Computed values

## SnGe3TeSe3 (Pm), +2.4% biaxial strain in the (001) plane
LDA results
hole mass (harmonic mean over directions): 0.368 m_e
energy relative to the unstrained cell: 7.351 meV/atom
mean in-plane stress, positive in tension: 1.926 GPa